| formula | system | functional | remark | order of magnitude, log10(k/s⁻¹), of the forward rate with zero-point vibrational energy correction at 125 °C | order of magnitude, log10(k/s⁻¹), of the forward rate with zero-point vibrational energy correction at 400 °C |
|---|---|---|---|---|---|
| regular Si-N bond near the interface of Si3N4 on the polar faces of GaN | 1.1 Å into the amorphous Si3N4 from interface 2, the N face, (000-1), of GaN against Si3N4, total charge 0, reaction: Si-N + H2O → Si-OH + H-N | HISS + transition-state theory with a kT/h prefactor | one path at one site in one model; the bonds that change differ from those named; an end point may not be fully relaxed; may include a change elsewhere in the stack; a higher saddle may be missing; more than one step, with one saddle converged; not checked against measurements | -7.4 | 1.1 |